First-principles data

binary-encounter-Bethe (BEB) theory on Hartree-Fock orbitals with an ωB97M-V threshold run on gaseous CF3CHF, name: 1,2,2,2-tetrafluoroethyl radical finished: peak electron-impact total ionization cross section (TICS) = 6.91 Å²
PBEsol ΔSCF on r2SCAN+rVV10 geometries run on hydroxylated monoclinic HfO2(-111), with 2.3 terminal OH and 2.3 bridging OH per nm², C atom (in C7H12HfNO; bonded to 3 H and N; one of 2 alike) of the adsorbed product of the step O-Hf(C5H5)(NMe2)2* + H2O → O-Hf(C5H5)(NMe2)(OH)* + HNMe2 (earlier: HfCp(NMe2)3 binds at O-H and loses NMe2 as HNMe2), coverage 0.76 per nm² (remark: its lab check passed, but had no case like this; the product may have lower forms) finished: binding energy E_b of the carbon 1s level with respect to the vacuum level of the surface without adsorbates (calibrated to one measured line) = 290.10 eV
RPBE at r2SCAN's lattice run on β-Ga2O3 (C2/m), Ca_Ga–C_O center, 0 charge state, on 6-fold gallium and 3-fold oxygen sites, in C1 symmetry finished: d(C–O) at the defect = 1.426 Å
optB88-vdW//rev-vdW-DF2 run on overall reaction RhF6(g) + 3 HCHO(g) → Rh(s) + 3 CO(g) + 6 HF(g) (remark: this method missed its lab check, putting depositions too far uphill) finished: E_elec(products) − E_elec(reactants) = -5.83 eV, free energy change of the reaction at 200 °C, 1 bar of each gas = -9.33 eV, free energy change of the reaction at 300 °C, 1 bar of each gas = -10.03 eV, free energy change of the reaction at 400 °C, 1 bar of each gas = -10.73 eV
CCSD(T)//PBE0-D3(BJ) run on gas-phase reaction Ti(nPr)(OMe)3 → TiH(OMe)3 + propene (remark: not checked against measurements) finished: enthalpy of activation at 298 K (one step) = 141.9 kJ/mol
DFT-LDA run on polar o-HfO2 with 6.25% of the cations replaced by Co and 3.12% of the O sites left vacant as compensation, zero stress, one Hf30Co2O62 SQS supercell, coherent switching, oxygen moving across the cation planes, Pbcm pathway (remark: the same calculation in r2SCAN+rVV10 missed its lab check; real films switch at far lower fields) finished: E_c (intrinsic, max. path slope, forward) = 16.7 MV/cm, intrinsic coercive field from the maximum slope of the switching path, backward = 16.8 MV/cm
HSE06 on r2SCAN+rVV10 geometries run on Pca2₁ HfO2 with 18.8% Sn on the cation sites, stress-free, single Hf26Sn6O64 special quasirandom structure, lowest-barrier path found without constraints for polarization reversal in 32 formula units (remark: the saddle is unconfirmed) finished: calculated band gap (at the transition state) = 5.63 eV
DFT-LDA run on perovskite SrTiO3 with 1 Sr vacancy and 1 O vacancy in 8 formula units, lowest arrangement found, stress-free, space group Amm2, pseudocubic axes a ≤ b ≤ c (remark: not checked against measurements) finished: a-axis lattice constant = 3.846 Å, unit-cell edge length b = 3.846 Å, cell length c = 3.850 Å, volume per f.u. = 56.95 Å^3, mean bridging-anion bond angle between neighbouring octahedra = 169.7 deg
ωB97M-V//ωB97X-D3(BJ) run on dissociation of an isolated TiHF3 molecule into TiF3 and H⁻ upon capture of a free electron (remark: not checked against measurements) finished: thermochemical reaction threshold ΔE(0 K) = 1.55 eV
r2SCAN+rVV10 run on bare Mo(110), reaction Ru(tmm)(CO)3 → Ru(tmm)(CO)2* + CO* (Ru(tmm)(CO)3 = tricarbonyl(trimethylenemethane)ruthenium) at a full inhibitor layer of acetylacetone (enol) (bound by Hacac → C5H7O2* + ½ H2; 3.3 per nm²), less one molecule per cell,, 1.54 nm² cell finished: Ru–C distance of the forming or breaking bond in the activated complex = 2.43 Å, Ru–Mo distance of the forming or breaking bond in the activated complex = 2.97 Å, C–Mo distance of the forming or breaking bond in the activated complex = 2.37 Å
RPBE ΔSCF on r2SCAN+rVV10 geometries run on clean Ir(111) surface, C atom (bonded to 3 F and C; C-F 1.34 to 1.35 Å, C-C 1.53 Å) of intact adsorbed hexafluoroacetylacetone (enol), coverage 0.98 × 10¹⁴ cm⁻² (remark: its lab check passed, but had no case like this) finished: C 1s binding energy (referenced to the Fermi level, calibrated to one measured line) = 290.73 eV
ωB97M-V//ωB97X-D3(BJ) run on gas-phase reaction Rh(SiH3)(CO)4⁻ → Rh(CO)4⁻ + SiH3 (remark: not checked against measurements; far from the other functionals) finished: 0 K dissociation energy = 1.03 eV
r2SCAN with semicore states run on amorphous form of InGaZnO4, O atom (bonded to 3 In and 1 Ga at 1.95 to 2.34 Å), non-defective cell, melt-quench realization 4 (remark: such values missed their lab check; a learned potential made the glass) finished: oxygen-17 quadrupolar coupling C_Q = 1.74 MHz
ωB97M-V//ωB97X-D3(BJ) run on electron-impact polar dissociation of Co(SiCl3) gas to SiCl3⁻ + Co⁺ (remark: not checked against measurements) finished: thermochemical reaction threshold ΔE(0 K) = 7.08 eV
DFT-LDA run on wurtzite Al0.75Sc0.25N with 8.33% of the anions replaced by P, fully relaxed, single Al36Sc12P4N44 SQS, single domain (remark: not checked against measurements) finished: C11 = 305 GPa, C12 = 155 GPa, C13 = 117 GPa, C33 = 231 GPa, C44 = 94 GPa
HSE06-D3//r2SCAN+rVV10 run on Mo(CO)6 adsorbed on bare rutile TiO2(110), coverage 0.87 per nm², intact (remark: not checked against measurements; depends on the slab's thickness) finished: E_ads (negative for stable adsorption) = -1.06 eV
r2SCAN ΔSCF on HSE06 geometries run on SiO2-capped Si0.75Ge0.25(001) pseudomorphically strained to silicon, O atom (bonded to 2 Si at 1.57 to 1.74 Å with an angle of 152°; 3.2 Å from the defect's centre; 2.2 Å into the amorphous SiO2 from the interface) at interstitial H (charge -1; 4.3 Å into the amorphous SiO2 from the interface) in a stack (remark: atoms' shifts narrowly missed their lab check; one small model of the interface; the alloy is an ordered stand-in) finished: O 1s CLS vs. mean BE inside defect-free a-SiO2 = -2.29 eV
r2SCAN+rVV10//rev-vdW-DF2 run on CHCHCHCHCHC dissociation into CHCHCHC and C2H2 on the Al-terminated (110) surface of γ-TiAl (remark: the same calculation in rev-vdW-DF2 missed its lab check; the slab's lower magnetic state isn't used) finished: intrinsic activation energy of the surface step, from the adsorbed reactant = 0.96 eV
HSE06 on r2SCAN+rVV10 geometries run on tetragonal polymorph of ZrO2 (P42/nmc) with 6.25% of its cation sites taken by Y and 6.25% by Nb, lattice-matched to the polar phase's (001) plane under -2% biaxial strain, own minimum-energy orientation, cation disorder from a single Zr28Y2Nb2O64 SQS (remark: not checked against measurements) finished: calculated band gap (counting any defect levels) = 4.82 eV
r2SCAN ΔSCF on r2SCAN+rVV10 geometries run on amorphous Al2O3 surface with OH at an areal density of 7.2 nm⁻², surface O atom (bonded to H and 2 Al; donating an H bond to O; 2.5 Å below the adsorbate-free surface's top heavy atom) beside intact adsorbed Al(NMe2)3, coverage 0.90 × 10¹⁴ cm⁻² (remark: its lab check passed, but had no case like this; one small patch, and a learned potential made the glass; the surface is metastable, as it has a lower form; at best metastable, as a reacted form is lower; a bond of the surface opens) finished: binding energy E_b of the oxygen 1s level with respect to the vacuum level of the surface without adsorbates (calibrated to one measured line) = 538.03 eV, E_B(O 1s) − E_B(substrate O 1s) = 2.00 eV, O 1s core-level shift excluding final-state screening, relative to the same line of the substrate = 1.50 eV, final-state term of ΔE_B(O 1s) relative to the substrate peak = 0.50 eV
r2SCAN meta-GGA run on 4H-SiC (P63mc), germanium–vacancy pair moving on the silicon sublattice, path: the lowest for long-range travel, charge 0 (remark: a rival form or path lies close; the pair may not be bound; the supercell may bias an open shell's anisotropy; not checked against measurements) finished: energy barrier to migration with the cell volume changed hydrostatically by -1.5% = 4.905 eV, energy barrier to migration with the cell volume changed hydrostatically by +1.5% = 4.459 eV, activation energy for migration under -2% biaxial strain in the (001) plane = 5.311 eV, activation energy for migration under +2% biaxial strain in the (001) plane = 4.297 eV, minimum hopping barrier among orientations at ε = -1% under uniaxial stress σ ∥ [100] = 4.830 eV, minimum hopping barrier among orientations at ε = +1% under uniaxial stress σ ∥ [100] = 4.593 eV
optB88-vdW//rev-vdW-DF2 run on cleavage of iodine from surface-bound SiF2I, with SiF2 and I both staying adsorbed, on Mo3Si(110) terminated by silicon (remark: the same calculation in rev-vdW-DF2 missed its lab check) finished: intrinsic activation energy of the surface step, from the adsorbed reactant = 0.25 eV
r2SCAN+rVV10 run on hydroxylated ZrO2(-111) in the monoclinic phase, with 4.5 bridging OH/nm², bis(ethylcyclopentadienyl)ruthenium adsorbed on a full inhibitor layer of butylphosphonic acid (bound by BuPO3H2 + OH* → PC4H10O3* + H2O; 4.5 per nm²), 1.33 nm² supercell (remark: not checked against measurements; the reference layer relaxed to a lower form) finished: molecular adsorption energy (negative if bound) = -0.81 eV
DD-PBE0 on HSE06 geometries run on wurtzite ZnO (P63mc), v_Zn–In_Zn center, charge +1, spin 1, about Cs symmetry, nucleus: O with 4 Zn at 1.95 to 1.98 Å, 3.01 Å from the atom with the most spin, mean of 2 alike finished: a_iso(¹⁷O) = -2.08 MHz, electron–nuclear dipolar coupling constant T for ¹⁷O (A∥ = A_iso + 2T) = -3.24 MHz, ¹⁷O NQCC = -0.63 MHz, site spin magnetisation (Voronoi-cell integration) = 0.035 electrons